Q: What does r²SCAN with semicore states give for a Zn atom (bonded to 4 O at 1.88 to 2.07 Å) in amorphous InGaZnO4 of low density (5.53 g/cm³) (defect-free, quenched sample 4) (remark: such values missed their lab check; a learned potential made the glass)?
A: The C_Q(⁶⁷Zn) is 29.2 MHz.

Task: estimate the r²SCAN result for a Zn atom (bonded to 4 O at 1.91 to 2.09 Å) in amorphous multicomponent oxide with In, Ga and Zn cations in a mole ratio of 1:1:2 (pristine structure from quench run 1) (remark: such values missed their lab check; a learned potential made the glass; the sign means little, as η is near 1).
Answer: C_Q(⁶⁷Zn) 15.9 MHz and ηQ 0.96

Q: What does LAK on r²SCAN geometries give for a Zn atom (neighbours O at 1.90, 1.91 and 1.99 Å; nearest metal Zn at 2.94 Å; 2.82 Å from the defect) at interstitial H (charge +1; as a hydroxyl; nearest metals Zn at 2.4 Å, Ga at 2.6 Å, Ga at 2.6 Å, Zn at 2.8 Å and Zn at 2.8 Å) in non-crystalline Ga-Zn oxide of metal composition Ga:Zn = 5:1 (remark: such values missed their lab check; a learned potential made the glass)?
A: The C_Q(⁶⁷Zn) is 46.7 MHz and the ηQ is 0.08.

Q: What does LAK on r²SCAN geometries give for a Zn atom (bonded to 5 O at 1.95 to 2.29 Å) in amorphous multicomponent oxide with In, Ga and Zn cations in a mole ratio of 5:1:6 (pristine structure from quench run 3) (remark: such values missed their lab check; a learned potential made the glass)?
A: The C_Q(⁶⁷Zn) is 21.2 MHz.

Task: estimate the HSE06 on r²SCAN geometries result for a Zn atom (neighbours O at 1.86, 1.87 and 1.89 Å; nearest metal Zn at 3.18 Å; 2.5 Å from the defect) at interstitial H (charge +1; as a hydroxyl; nearest metals Zn at 2.5 Å, In at 2.6 Å, In at 2.7 Å, In at 2.9 Å and In at 3.2 Å) in amorphous multicomponent oxide with In, Ga and Zn cations in a mole ratio of 2:1:1 (remark: such values missed their lab check; a learned potential made the glass).
Answer: C_Q(⁶⁷Zn) 52.0 MHz and ηQ 0.12

Task: estimate the r²SCAN result for a Zn atom (bonded to 4 O; 3.44 Å from the defect) at an O vacancy (charge 0; the missing O was bonded to 2 In and 2 Zn; nearest metals In at 2.0 Å, Zn at 2.0 Å, Zn at 2.1 Å, In at 2.4 Å and Zn at 3.4 Å) in non-crystalline In-Zn oxide of metal composition In:Zn = 1:2 (remark: such values missed their lab check; a learned potential made the glass; it may ionize in a larger cell).
Answer: C_Q(⁶⁷Zn) 16.8 MHz and ηQ 0.83

Task: estimate the LAK on r²SCAN geometries result for a Zn atom (bonded to 5 O at 2.01 to 2.20 Å) in non-crystalline In-Zn oxide of metal composition In:Zn = 2:1 (pristine structure from quench run 2) (remark: such values missed their lab check; a learned potential made the glass).
Answer: C_Q(⁶⁷Zn) -7.3 MHz

Task: estimate the HSE06 on r²SCAN geometries result for a Zn atom (bonded to 4 O; 3.69 Å from the defect) at an O vacancy holding one H (charge -1; as H on metal; the missing O was bonded to 2 In and 1 Zn; nearest metals In at 1.6 Å, In at 1.8 Å, Zn at 2.3 Å, In at 3.2 Å and In at 3.3 Å) in non-crystalline In-Zn oxide of metal composition In:Zn = 1:1 (remark: such values missed their lab check; a learned potential made the glass; the structure isn't a minimum in HSE06; it may ionize in a larger cell; metals trap two of the electrons, and in HSE06 such forms are almost never as stable as charge +1).
Answer: C_Q(⁶⁷Zn) -21.0 MHz

Q: What does r²SCAN give for a Zn atom (with a share of the trapped electrons; neighbours O at 1.98, 2.02 and 2.09 Å; nearest metal In at 2.64 Å; 2.36 Å from the defect) at interstitial H (charge -1; as a hydroxyl; nearest metals Zn at 2.4 Å, Zn at 2.5 Å, In at 2.5 Å, In at 2.9 Å and In at 3.3 Å) in amorphous In-Ga-Zn oxide (In:Ga:Zn = 5:1:3) (remark: such values missed their lab check; a learned potential made the glass; it may ionize in a larger cell; metals trap two of the electrons, and in HSE06 such forms are almost never as stable as charge +1; includes a lasting rearrangement of the glass)?
A: The C_Q(⁶⁷Zn) is -18.1 MHz and the ηQ is 0.27.

Task: estimate the r²SCAN result for a Zn atom (bonded to 4 O; 3.45 Å from the defect) at interstitial H (charge -1; as a hydroxyl; nearest metals Zn at 2.2 Å, In at 2.5 Å, In at 2.7 Å, Ga at 3.3 Å and Ga at 3.3 Å) in amorphous multicomponent oxide with In, Ga and Zn cations in a mole ratio of 3:1:2 (remark: such values missed their lab check; a learned potential made the glass; the structure isn't a minimum in HSE06; it may ionize in a larger cell; metals trap two of the electrons, and in HSE06 such forms are almost never as stable as charge +1; includes a lasting rearrangement of the glass; the sign means little, as η is near 1).
Answer: C_Q(⁶⁷Zn) 23.3 MHz and ηQ 0.92

Task: estimate the r²SCAN result for a Zn atom (bonded to 4 O; 2.82 Å from the defect) at interstitial H (charge -1; as H on metal; nearest metals In at 1.8 Å, Ga at 2.7 Å, Ga at 2.7 Å, Zn at 2.8 Å and Zn at 2.9 Å) in amorphous multicomponent oxide with In, Ga and Zn cations in a mole ratio of 1:3:2 (remark: such values missed their lab check; a learned potential made the glass; usually not the lowest form at this charge).
Answer: C_Q(⁶⁷Zn) 21.2 MHz and ηQ 0.78

Task: estimate the r²SCAN with semicore states result for a Zn atom (bonded to 3 O at 1.84 to 1.91 Å) in non-crystalline Ga-Zn oxide of metal composition Ga:Zn = 1:5 (pristine structure from quench run 2) (remark: such values missed their lab check; a learned potential made the glass).
Answer: C_Q(⁶⁷Zn) 60.3 MHz

Q: What does LAK on r²SCAN geometries give for a Zn atom (bonded to 4 O; 3.73 Å from the defect) at interstitial H (charge +1; as a hydroxyl; nearest metals Zn at 2.4 Å, In at 2.6 Å, In at 2.6 Å, Ga at 2.9 Å and Ga at 3.0 Å) in amorphous multicomponent oxide with In, Ga and Zn cations in a mole ratio of 1:2:1 (remark: such values missed their lab check; a learned potential made the glass)?
A: The C_Q(⁶⁷Zn) is -16.8 MHz.

Task: estimate the r²SCAN result for a Zn atom (bonded to 4 O; 3.69 Å from the defect) at an O vacancy (charge 0; the missing O was bonded to 1 In, 1 Ga and 1 Zn; nearest metals Ga at 1.5 Å, Zn at 1.6 Å, In at 2.2 Å, Zn at 3.3 Å and Zn at 3.4 Å) in amorphous multicomponent oxide with In, Ga and Zn cations in a mole ratio of 2:1:2 (remark: such values missed their lab check; a learned potential made the glass).
Answer: C_Q(⁶⁷Zn) 16.9 MHz and ηQ 0.57

Task: estimate the LAK on r²SCAN geometries result for a Zn atom (bonded to 4 O; 3.39 Å from the defect) at an O vacancy holding two H (charge +2; as one H on metal and a hydroxyl; the missing O was bonded to 3 Ga; nearest metals Ga at 1.6 Å, Ga at 2.0 Å, Ga at 2.7 Å, Ga at 3.4 Å and Ga at 3.4 Å) in non-crystalline Ga-Zn oxide of metal composition Ga:Zn = 2:1 (remark: such values missed their lab check; a learned potential made the glass; includes a lasting rearrangement of the glass).
Answer: C_Q(⁶⁷Zn) -16.0 MHz

Q: What does HSE06 on r²SCAN geometries give for a Zn atom (bonded to 4 O at 1.93 to 2.06 Å) in non-crystalline Ga-Zn oxide of metal composition Ga:Zn = 1:1 (pristine structure from quench run 1) (remark: such values missed their lab check; a learned potential made the glass)?
A: The C_Q(⁶⁷Zn) is -16.0 MHz.